Simulation summary

HSE06 on r2SCAN geometries gives an O atom (bonded to 2 In, 1 Ga and 1 Zn; 3.13 Å from the defect) at an O vacancy (charge 0; the missing O was bonded to 3 In; nearest metals In at 1.7 Å, In at 1.9 Å, In at 2.0 Å, Zn at 3.1 Å and Zn at 3.4 Å) in amorphous InGaZnO4 of low density (4.75 g/cm³) (remark: such values missed their lab check; a learned potential made the glass; the sign means little, as η is near 1) an oxygen-17 quadrupolar coupling C_Q of 2.03 MHz.